1. [Cd(C5H7O2)(OH)(H2O)2] in water, distorted trigonal bipyramidal, singlet, ligand bound by 2 carbonyl O; ligand, in any protonation state: acetylacetonate: B3LYP-D4/C-PCM with no outer waters O-H bond distance (most positive H) 0.971 Å, ZPE 445.5 kJ mol⁻¹, number of atoms directly bonded to the cadmium atom 5
2. aqueous [Al(C9H6NO)(H2O)4]²⁺, octahedral, singlet, ligand bound by 1 phenolic O and 1 ring N; ligand, in any protonation state: 8-hydroxyquinolinate: B3LYP-D4/C-PCM with no outer waters O-H bond distance (most positive H) 0.973 Å, ZPE 612.1 kJ mol⁻¹, number of atoms directly bonded to the aluminum atom 6